{"formula": "AuCu14Zn", "sg": "Amm2", "xc": "DFT (r2SCAN)", "average DOS within approximately ±0.4 eV of the Fermi level [states/eV per atom]": 0.284}
{"formula": "Nb6SnSe8", "sg": "P-3", "xc": "GFN1-xTB (tight binding)", "remark": "doubtful: the average over energy may be far from the value at the Fermi level itself, and can even change the other way", "average DOS within approximately ±0.4 eV of the Fermi level [states/eV per atom]": 0.904}